{"formula": "4H-carborundum", "sg": "P6₃mc, No. 186", "case": "Hᵢ defect, net spin 1 μB at charge 0 and 0 μB at charge -1, in a metastable form at charge -1", "xc": "HISS + one-dimensional multiphonon theory with HSE06 coupling", "remark": "one charge is never the lowest (negative U); such values missed their lab check badly, and real capture can be far faster", "direct multiphonon-emission cross section for conduction-band electron capture at 300 K, q = 0 [cm²]": 5e-19}
{"formula": "baddeleyite-type hafnium dioxide", "case": "Ag_Hf defect, net spin 0 μB at charge -1 and 1 μB at charge -2", "xc": "DD-r²SCAN + one-dimensional multiphonon theory with HSE06 coupling", "remark": "the host also self-traps holes; other routes probably dominate; such values missed their lab check badly, and real capture can be far faster", "direct multiphonon-emission cross section for valence-band hole capture at 300 K, q = -2 [cm²]": 1e-17}